Computed values

When the TeOF6²⁻ ion in water solution (pentagonal bipyramidal, S = 0) is calculated with ωB97M-V/SMD//B3LYP-D4 with 12 explicit outer waters, the total IAO charge of the explicit outer hydration shell is -0.38 e. When the triply charged cation [Fe(C3H4N2)2(H2O)4]³⁺ in water (octahedral, sextet, ligand bound by 2 ring N, protonated at ring N ×2; ligand, in any protonation state: pyrazole) is calculated with ωB97M-V/SMD//B3LYP-D4 with 12 explicit outer waters, the total IAO charge of the explicit outer hydration shell is 0.76 e.